Relaxed structures from a DFT study of the aqueous cleavage of the Ge-Ge bond of Ge(OGeH3)3-GeH3 (a cluster model of germanium under its native oxide) by F⁻; 3 further explicit waters

They can include metastable forms and fragments. Learned potentials proposed many of the starting structures.

The reactants' complex (1 F, 5 Ge, 18 H and 6 O atoms, charge -1, singlet), relaxed in B3LYP-D4 in a continuum of water:
30
pbc="F F F"
Ge -1.216 2.075 -1.917
O -0.381 1.276 -0.502
Ge -0.765 -0.345 0.184
O 0.761 -1.282 0.074
Ge 1.549 -1.851 -1.471
O -1.888 -1.012 -1.04
Ge -2.534 -2.707 -1.154
Ge -1.595 -0.281 2.467
F 2.866 1.934 1.79
O 2.544 -0.643 2.147
O 2.449 1.664 -0.795
O 0.403 2.854 1.729
H -0.622 3.49 -1.922
H -2.727 2.073 -1.639
H -0.855 1.283 -3.182
H 1.218 -0.842 -2.581
H 3.046 -1.905 -1.142
H 0.967 -3.242 -1.775
H -2.056 -3.25 -2.509
H -1.968 -3.513 0.026
H -4.065 -2.581 -1.09
H -0.41 -0.114 3.426
H -2.568 0.902 2.572
H -2.325 -1.609 2.721
H 2.677 0.336 2.032
H 1.929 -0.89 1.424
H 2.672 1.779 0.166
H 1.489 1.479 -0.778
H 1.34 2.53 1.802
H 0.063 2.389 0.938

The products' complex (1 F, 5 Ge, 18 H and 6 O atoms, charge -1, singlet), relaxed in B3LYP-D4 in a continuum of water:
30
pbc="F F F"
Ge 3.106 0.95 0.353
O 1.7 0.472 -0.672
Ge -0.048 0.983 -0.316
O -0.278 -0.276 0.955
Ge -1.735 -0.465 2.023
O 0.452 2.619 0.234
Ge -0.631 3.918 0.88
Ge -1.926 -2.754 -1.665
F -1.887 1.497 -0.072
O 2.035 -1.983 -1.678
O 1.485 -2.382 1.111
O -0.477 0.636 -2.041
H 4.177 -0.121 0.078
H 3.597 2.341 -0.09
H 2.687 0.954 1.834
H -1.307 -1.607 2.965
H -2.957 -0.873 1.19
H -1.963 0.838 2.804
H 0.364 5.029 1.269
H -1.39 3.406 2.114
H -1.583 4.404 -0.227
H -1.264 -2.983 -0.299
H -2.798 -1.49 -1.619
H -2.807 -3.969 -2.016
H 0.862 -1.617 1.108
H 1.759 -2.431 0.172
H 1.888 -1.045 -1.368
H 1.212 -2.224 -2.129
H -0.842 -2.595 -2.746
H -1.43 0.77 -2.152

An intermediate (1 F, 5 Ge, 18 H and 6 O atoms, charge -1, singlet), relaxed in B3LYP-D4 in a continuum of water:
30
pbc="F F F"
Ge 2.459 0.704 0.993
O 1.129 -0.486 0.683
Ge -0.585 0.048 -0.004
O -0.989 0.892 1.544
Ge -2.581 1.643 1.953
O 0.236 1.129 -1.218
Ge -0.564 2.478 -2.128
Ge -1.413 -2.182 -0.514
F -2.316 0.693 -0.738
O 1.743 -0.511 -2.88
O 2.271 -2.405 -0.831
O 0.626 -2.039 2.844
H 3.263 0.125 2.173
H 1.86 2.073 1.353
H 3.336 0.793 -0.269
H -2.824 2.898 1.099
H -3.713 0.612 1.804
H -2.402 2.032 3.436
H -1.489 1.91 -3.217
H 0.635 3.206 -2.768
H -1.304 3.403 -1.15
H -1.62 -2.301 -2.036
H -0.468 -3.306 -0.05
H -2.778 -2.365 0.18
H 1.22 0.104 -2.315
H 1.971 -1.242 -2.266
H 1.817 -1.753 -0.23
H 1.671 -3.164 -0.863
H -0.01 -1.523 3.36
H 0.819 -1.467 2.055

An intermediate (1 F, 5 Ge, 18 H and 6 O atoms, charge -1, singlet), relaxed in B3LYP-D4 in a continuum of water:
30
pbc="F F F"
Ge 3.379 0.37 1.198
O 1.78 0.631 2.051
Ge 0.101 0.666 1.587
O -0.317 1.625 0.181
Ge 0.642 2.893 -0.745
O -0.738 -0.869 1.584
Ge -0.124 -2.6 1.546
Ge 0.89 -1.196 -2.117
F -0.666 1.521 2.936
O -2.891 1.247 -0.829
O -2.381 -0.612 -2.833
O -3.51 -0.448 1.31
H 4.372 0.976 2.202
H 3.342 1.128 -0.132
H 3.562 -1.143 1.028
H -0.447 3.856 -1.233
H 1.619 3.533 0.249
H 1.345 2.149 -1.885
H 1.383 -2.569 1.82
H -0.923 -3.28 2.666
H -0.482 -3.133 0.155
H 1.298 -0.825 -0.616
H 2.184 -0.502 -2.763
H 1.558 -2.654 -2.056
H -1.989 1.418 -0.478
H -2.743 0.6 -1.558
H -2.833 -1.448 -2.637
H -1.415 -0.812 -2.675
H -3.416 0.165 0.545
H -2.58 -0.686 1.502

An intermediate (1 F, 5 Ge, 18 H and 6 O atoms, charge -1, singlet), relaxed in B3LYP-D4 in a continuum of water:
30
pbc="F F F"
Ge 3.036 1.001 1.975
O 2.153 0.495 0.467
Ge 0.451 0.837 0.089
O -0.039 2.198 -0.941
Ge -0.621 3.817 -0.349
O -0.793 -0.351 0.583
Ge -1.453 -0.524 2.278
Ge 1.026 -3.36 -0.911
F 0.218 1.829 1.664
O 0.76 -0.177 -1.61
O -2.284 -1.805 -1.173
O -1.352 -0.264 -3.201
H 4.435 0.4 1.76
H 3.085 2.536 2.038
H 2.339 0.387 3.199
H -1.873 3.614 0.519
H 0.516 4.511 0.416
H -0.953 4.552 -1.659
H -2.261 -1.827 2.184
H -2.351 0.683 2.584
H -0.271 -0.647 3.25
H 1.131 -3.751 0.635
H -0.429 -4.016 -1.105
H 1.818 -4.644 -1.44
H -0.019 -0.146 -2.247
H 0.943 -1.167 -1.442
H -1.786 -2.638 -1.256
H -1.745 -1.278 -0.53
H -1.844 0.571 -3.224
H -1.837 -0.837 -2.551

A reactant or product on its own (1 F, 4 Ge, 9 H and 3 O atoms, singlet), relaxed in B3LYP-D4 in a continuum of water:
17
pbc="F F F"
F -1.011 1.801 2.414
Ge -0.45 0.804 1.072
O -0.815 -0.844 1.533
Ge -1.498 -2.174 0.468
O 1.266 1.118 0.941
Ge 2.604 -0.108 0.662
O -1.357 1.346 -0.323
Ge -0.73 1.611 -2.027
H -3.014 -1.944 0.39
H -1.123 -3.451 1.228
H -0.814 -2.058 -0.9
H 2.855 -0.806 2.006
H 2.112 -1.078 -0.421
H 3.78 0.763 0.208
H -0.036 2.98 -2.037
H -2.006 1.579 -2.874
H 0.237 0.46 -2.34
